LiAuO (Cmme), neutral Au vacancy, 24-atom cell, from the pure elements by DFT-PBEsol -> formation enthalpy 0.89 eV